Computed values

When the reaction TaCp2* → Ta(cyclo[CCHCHCHCH])(Cp)* + H* on Si-terminated TaSi2(10-12) is calculated with RPBE//rev-vdW-DF2 (remark: the surface itself rearranges), the activation barrier from the adsorbed reactant is 0.55 eV. When Co at an interstitial site in wurtzite GaN (space group P63mc) is calculated with r²SCAN, the distance from the Co atom to its nearest neighbour, N (charge +2) is 2.00 Å, the distance from the Co atom to its nearest neighbour, N (charge +1) is 2.04 Å and the distance from the Co atom to its nearest neighbour, N (charge 0) is 1.83 Å. When an O atom (bonded to 3 Ga and 1 Zn; 2.86 Å from the defect) at an O vacancy (charge 0; the missing O was bonded to 2 In and 1 Ga; nearest metals In at 1.7 Å, In at 1.8 Å, Ga at 2.2 Å, Ga at 2.9 Å and In at 3.4 Å) in amorphous InGaZnO4 with a low mass density of 5.24 g cm⁻³ is calculated with r²SCAN (remark: such values missed their lab check; a learned potential made the glass), the quadrupole coupling C_Q of ¹⁷O is -2.63 MHz and the field-gradient asymmetry η is 0.76. When SiH2I2(ads) → SiH2I(ads) + I(ads) on Si-terminated IrSi(011) (axes b < a < c) is calculated with RPBE//rev-vdW-DF2 (remark: not checked against measurements), the reaction energy (each species adsorbed separately) is -1.88 eV. We ran DD-RSH-CAM on substitutional W on the Sc site in C-type Sc2O3 (on the 8a site with 6 O neighbours at a mean 2.12 Å) and found that its highest stable charge is 3 e and its lowest stable charge is -1 e. When Si2Cl6 adsorbed on Si(100)-(2×1), with one H on each dimer atom (1.18 nm² cell, gas at 10 Pa) is calculated with transition-state theory on ωB97M-V//r2SCAN+rVV10 (remark: not checked against measurements), the log10 of the equilibrium fractional coverage by the intact molecule, ignoring reactions (250 °C) is -7.9. We ran ωB97X-D3(BJ) on gaseous Ru(CO)2(PF3) (name: dicarbonyl(trifluorophosphine)ruthenium) and found that its zero-point energy is 0.747 eV. We ran r2SCAN+rVV10 on the ligand transfer F* + SiCl4 → Cl* + SiFCl3, which hands Cl to a top In atom (originally bonded to 3 O and 3 F) on fluorinated bixbyite In2O3(111), with 3.4 F per nm² (1.78 nm² cell) (remark: this method missed its lab check on barriers) and found that its activation barrier (from the adsorbed state) is 0.76 eV, its transition-state energy (relative to the separated reactants) is 0.26 eV, its reverse barrier (from the adsorbed products) is 1.75 eV and its overall barrier (largest rise from any state to a later one, desorption included) is 0.76 eV. When the reaction O-SiH(NMe2)2* + H2O2 → O-Si(NMe2)2(OH)* + H2O (oxidant's insertion; following O-H* + SiH(NMe2)3 → O-SiH(NMe2)2* + HNMe2; the grafted Si is bonded to one O of the surface) on OH-terminated α-cristobalite SiO2(101), 4.9 single SiOH/nm² (1.63 nm² cell) is calculated with r2SCAN+rVV10, the lower bound on the transition state's imaginary frequency is 550 cm-1. We ran PBEsol on Mn migration by the interstitial mechanism in monoclinic ZrO2 (space group P21/c) (path: the lowest for long-range travel along one line, charge +3) (remark: a rival form or path lies close; the supercell may bias an open shell's anisotropy; not checked against measurements) and found that its lowest principal value of the saddle's elastic dipole less the ground state's orientation average (positive if it expands the crystal) is -0.5 eV, its middle principal value of the saddle's elastic dipole less the ground state's orientation average (positive if it expands the crystal) is 10.6 eV and its highest principal value of the saddle's elastic dipole less the ground state's orientation average (positive if it expands the crystal) is 18.8 eV. We ran ωB97M-V//ωB97X-D3(BJ) on the gas-phase dissociative ionization e⁻ + PO2(OH) → PO2 + OH⁺ + 2 e⁻ (remark: not checked against measurements) and found that its thermochemical threshold energy at 0 K is 17.52 eV. We ran r2SCAN+rVV10 on initially bare AlN(10-10), after adsorbing 2.2 HCl per nm² (0.93 nm² cell) (remark: from a provisional projection) and found that its mean H-N ICOHP (added H bonded to 1 N) is -8.53 eV and its mean H-N bond order ICOBI (added H bonded to 1 N) is 0.83.